Computed values

According to DFT (r2SCAN), Ca3O10SeTe2 in P21 has a Se–O nearest-neighbor distance of 1.64 Å, a Te–O nearest-neighbor distance of 1.86 Å and a Ca–O nearest-neighbor distance of 2.23 Å.
According to DFT (r2SCAN), the Cu-Au-Sn compound Cu2Au6Sn in C2/m has a Cu–Au nearest-neighbor distance of 2.71 Å and an Au–Sn nearest-neighbor distance of 2.80 Å.
At the DFT (r2SCAN) level, the calcium ytterbium copper antimonide CaYbCu2Sb2 in P-3m1 shows a Cu–Sb nearest-neighbor distance of 2.56 Å, an Yb–Cu nearest-neighbor distance of 3.17 Å and a Ca–Sb nearest-neighbor distance of 3.28 Å.
At the DFT (r2SCAN) level, HfWMn in Imma shows a W–Mn nearest-neighbor distance of 2.59 Å, a distance between nearest tungsten atoms of 2.59 Å and a Hf–Mn nearest-neighbor distance of 3.03 Å.
According to DFT (r2SCAN), Cs2O8PbS2 in R-3m has a S–O nearest-neighbor distance of 1.47 Å, a Pb–O nearest-neighbor distance of 2.66 Å and a Cs–O nearest-neighbor distance of 2.91 Å.
At the r2SCAN+U level, strontium cobalt vanadate in I41cd shows a V–O nearest-neighbor distance of 1.68 Å, a Co–O nearest-neighbor distance of 2.04 Å and a Sr–O nearest-neighbor distance of 2.61 Å.
According to DFT (r2SCAN), the yttrium silver antimonide Y6Ag5Sb in Immm has an Y–Ag nearest-neighbor distance of 3.02 Å and an Y–Sb nearest-neighbor distance of 3.17 Å.
At the DFT (r2SCAN) level, AsHSrZn in P3m1 shows a Zn–H nearest-neighbor distance of 1.71 Å, a Sr–H nearest-neighbor distance of 2.47 Å and a Zn–As nearest-neighbor distance of 2.49 Å.
At the r2SCAN+rVV10 level, C12H28N12O2 in P-1 shows a H–O nearest-neighbor distance of 0.99 Å, a C–H nearest-neighbor distance of 1.08 Å, a distance between nearest nitrogen atoms of 1.27 Å and a C–N nearest-neighbor distance of 1.34 Å.
At the DFT (r2SCAN) level, the Ca-Au-Sn compound Ca3Au2Sn2 in C2/m shows an Au–Sn nearest-neighbor distance of 2.78 Å and a Ca–Au nearest-neighbor distance of 3.10 Å.
According to r2SCAN+U+rVV10, the potassium cadmium chromium chloride KCdCrCl6 in P-31c has a Cr–Cl nearest-neighbor distance of 2.36 Å, a Cd–Cl nearest-neighbor distance of 2.62 Å and a K–Cl nearest-neighbor distance of 3.07 Å.
According to DFT (r2SCAN), the Mg-Pt-Zn compound Mg6PtZn in I4/mmm has a Mg–Pt nearest-neighbor distance of 2.76 Å, a Mg–Zn nearest-neighbor distance of 2.76 Å and a distance between nearest magnesium atoms of 3.02 Å.
At the DFT (r2SCAN) level, LaNi3Au2 in P6/mmm shows a Ni–Au nearest-neighbor distance of 2.59 Å and a La–Au nearest-neighbor distance of 3.05 Å.
According to DFT (r2SCAN), the Pr-Mg-Ni compound PrMgNi4 in F-43m has a distance between nearest nickel atoms of 2.46 Å, a Mg–Ni nearest-neighbor distance of 2.92 Å and a Pr–Ni nearest-neighbor distance of 2.93 Å.
At the r2SCAN+rVV10 level, C14H8O2 in P21/c shows a C–H nearest-neighbor distance of 1.08 Å, a distance between nearest carbon atoms of 1.34 Å and a C–O nearest-neighbor distance of 1.37 Å.
At the r2SCAN+rVV10 level, the strontium bismuth gallium selenide Sr2BiGaSe5 in Cmc21 shows a Ga–Se nearest-neighbor distance of 2.36 Å, a Bi–Se nearest-neighbor distance of 2.75 Å and a Sr–Se nearest-neighbor distance of 3.11 Å.